| crystal | symmetry | case | theory | remark | highest Γ-point phonon frequency [cm⁻¹] |
|---|---|---|---|---|---|
| Sc2NbSb | P4/mmm | - | DFT-PBEsol | without LO-TO splitting | 257 |
| Hg$_{7}$S$_{2}$Te$_{5}$ | R3m | - | MACE-MPA-0 (machine-learned potential) | without LO-TO splitting | 229 |
| NaZnAsO$_{4}$ | I-4 | - | DFT-PBEsol | without LO-TO splitting | 809 |
| Co$_{4}$Mn$_{3}$Fe | Im-3m | - | DFT-PBEsol | without LO-TO splitting | 322 |
| Zr2Mn6B | Fm-3m | - | SevenNet-0 (machine-learned potential) | without LO-TO splitting | 588 |
| Pb2Hg3Se2Te3 | C2/m | - | PET-OMat-S (machine-learned potential) | without LO-TO splitting | 136 |
| Cr$_{8}$Os | I4/mmm | - | PET-OMat-S (machine-learned potential) | without LO-TO splitting | 338 |
| Y$_{2}$ScAlN$_{4}$ | I-4m2 | - | PET-MAD-S 1.6 (machine-learned potential) | without LO-TO splitting | 573 |
| V$_{6}$OsCo | Pm-3 | - | SevenNet-l3i5 (machine-learned potential) | without LO-TO splitting | 248 |
| Hf$_{2}$FeN | P6$_{3}$/mmc | - | PET-OMat-S (machine-learned potential) | without LO-TO splitting | 459 |
| Zn$_{2}$GaMg | Pmma | - | MACE-MPA-0 (machine-learned potential) | without LO-TO splitting | 227 |
| AuGaGeSe$_{4}$ | I-4 | - | DFT-r2SCAN | without LO-TO splitting | 276 |
| C20H14N2O8 | P-1 | - | SevenNet-l3i5+D3(BJ) (machine-learned potential) | without LO-TO splitting | 3138 |
| RbGaHf$_{2}$O$_{6}$ | P4/mmm | - | MACE-MPA-0 (machine-learned potential) | without LO-TO splitting | 705 |
| HfZr2Ni4As4 | Pm | - | SevenNet-l3i5 (machine-learned potential) | without LO-TO splitting | 249 |
| UV$_{2}$ | Fd-3m | +4.5% uniaxial strain along [001], other dimensions held | DFT-r2SCAN | without LO-TO splitting | 297 |
| Sc$_{2}$Pd$_{3}$Au$_{4}$ | C2/m | - | DFT-PBEsol | without LO-TO splitting | 226 |
| AuCuBi$_{2}$O$_{2}$Se$_{2}$ | P-4m2 | - | MACE-MPA-0 (machine-learned potential) | without LO-TO splitting | 384 |
| Sn$_{4}$PbZnSe$_{6}$ | C2/m | - | MACE-MPA-0 (machine-learned potential) | without LO-TO splitting | 152 |
| SbGa$_{3}$Se$_{4}$Te$_{2}$ | Cm | - | PET-OMAD-S+D3(BJ) (machine-learned potential) | without LO-TO splitting | 270 |
| NbNi2Si2 | I4/mmm | - | DFT-PBEsol | without LO-TO splitting | 553 |
| CdHgSeTe | Pmm2 | - | Stillinger-Weber (force field) | without LO-TO splitting | 232 |
| HfZr$_{2}$Cu | P4/mmm | - | DFT (LDA) | without LO-TO splitting | 191 |
| LiAg$_{3}$HfTe$_{4}$ | P-43m | - | DFT-r2SCAN | without LO-TO splitting | 221 |